Computed values

Ag3In2GaO6 (C2/m) by WC (remark: doubtful: it includes the strain energy of another functional's geometry) → energy relative to the composition-weighted average of AgInO₂ and AgGaO₂ in their R-3m forms 11.17 meV atom⁻¹